nickelous chloride, nanosheet
functional: DFT (PBE)
E_vac − E_VBM: 6.71 eV

ZrSnS4, nanosheet
functional: WC
E_vac − E_VBM: 6.44 eV

MoSSe, sheet, +0.8% uniaxial strain in its plane, at right angles to a shortest lattice vector
functional: DFT (PBE)
remark: doubtful
E_vac − E_VBM: 6.01 eV

CdI2, sheet
functional: PBEsol+D3(BJ)
E_vac − E_VBM: 6.16 eV

ZrSnS2Se2, nanosheet, +3% equibiaxial in-plane strain
functional: RPBE
E_vac − E_VBM: 5.94 eV

YI3, sheet
functional: DFT (PBE)
E_vac − E_VBM: 6.62 eV

moly disulfide, nanosheet
functional: DFT-LDA
E_vac − E_VBM: 6.16 eV

Zr4S5Se3, nanosheet, +1.6% equibiaxial in-plane strain
functional: HSE06@PBE
E_vac − E_VBM: 6.52 eV

WMoS4, nanosheet, in-plane uniaxial ε = +6%, ⊥ shortest lattice translation
functional: DFT (PBEsol)
E_vac − E_VBM: 5.76 eV

gallium monosulfide, nanosheet
functional: HSE06@PBE
E_vac − E_VBM: 6.84 eV

W3S4Se2, nanosheet
functional: DFT (PBE)
remark: doubtful
E_vac − E_VBM: 5.24 eV

CdBr2, sheet
functional: RPBE
E_vac − E_VBM: 7.34 eV

Zr2SnPtS8, nanosheet
functional: PW91
E_vac − E_VBM: 6.31 eV

AsSbSTe2, nanosheet, +1% equibiaxial in-plane strain
functional: PBE0@PBE
E_vac − E_VBM: 5.63 eV

W2MoS5Se, nanosheet, +1% uniaxial strain along the shortest lattice vector, other dimensions fixed
functional: DFT (PBEsol)
remark: doubtful
E_vac − E_VBM: 5.84 eV

In2GaTe3, nanosheet
functional: HSE06@PBE
E_vac − E_VBM: 5.71 eV

stannic sulfide, nanosheet
functional: HSEsol
E_vac − E_VBM: 7.44 eV

AsSbSeTe2, sheet
functional: DFT (PBE)
E_vac − E_VBM: 4.62 eV

boron nitride, nanosheet, +2% equibiaxial in-plane strain
functional: DFT (PBE)
E_vac − E_VBM: 5.90 eV

In2GaAlSe6, sheet, +3% biaxial strain in its plane
functional: DFT (PBEsol)
E_vac − E_VBM: 5.65 eV

In3GaTe4, nanosheet, +4.5% equibiaxial in-plane strain
functional: DFT-LDA
E_vac − E_VBM: 5.48 eV

molybdenum(IV) telluride, nanosheet
functional: HSE06@PBE
E_vac − E_VBM: 4.92 eV

Ge2PBr, nanosheet, -1% equibiaxial in-plane strain
functional: HSE03
E_vac − E_VBM: 5.46 eV

hafnium(IV) telluride, nanosheet
functional: DFT (r2SCAN)
E_vac − E_VBM: 4.81 eV